TiRuP [P31m], substitutional Te impurity at the P site (next to 6 Ru and 3 Ti), site fraction 1/9 by DFT (PBEsol) => ΔE_sub 3.0 eV